At the WC level, cobalt on the nickel site (site 3 of 3) in WNi7 (P-6m2, no. 187) (1 in every 21 substituted) (remark: doubtful: it includes the strain energy of another functional's geometry) shows a substitution energy of 0.16 eV.

According to DFT (r2SCAN), Cu substituting for Ir in MgTaIrZn (F-43m) (1 in 8) has a substitution energy of 2.39 eV.

At the hybrid DFT (HSE06) level, Bi substituting for Hg in K2HgSnSe4 (I-42m) (1 in 4) (remark: doubtful: a missing or small moment may come from starting with too little spin, or none) shows a substitution energy of 1.38 eV.

At the hybrid DFT (HSE06) level, hafnium on the scandium site (site 1 of 3) in Sc3ZrGe2C2 (P3m1, no. 156) (1 in every 12 substituted) shows a substitution energy of -0.43 eV.

At the DFT-PBEsol level, Br substituting for I (next to 2 Mg and 1 Sr) in a sheet of SrMg2I6 (1 in 18) shows a substitution energy of -0.49 eV.

According to DFT-PBEsol, beryllium on the nickel site in beta-NiAl (1 in every 16 substituted) (remark: doubtful) has a substitution energy of 1.47 eV.

At the TPSS level, Zr substituting for Ru in RuAl2 (I4/mmm) (1 in 9) (remark: doubtful: it includes the strain energy of another functional's geometry) shows a substitution energy of 3.21 eV.

At the BEEF-vdW level, arsenic on the tellurium site (site 2 of 6) in BiSb2GaTe6 (P1, no. 1) (1 in every 18 substituted) (remark: doubtful: it includes the strain energy of another functional's geometry) shows a substitution energy of 0.37 eV.